crystal, case, theory, surface distortion energy [eV], adsorbate preparation energy [eV], adsorbate-surface interaction energy relative to the deformed fragments [eV], non-local dispersion part of the adsorption energy [eV]
aniline adsorbed on clean Ir(111), "undissociated, 0.98 molecules/nm²", r²SCAN+rVV10, 0.46, 2.08, -5.46, -0.90